Calculations on Pb2SeTe (R-3m) with PBEsol yield a mean atomic volume of 31 A^3/atom.

Calculations on AgAu3Cu2Sn2 (Pm) (biaxially strained by +1.5% in the (001) plane) with PET-MAD-S 1.6 (machine-learned potential) yield a mean atomic volume of 18 A^3/atom.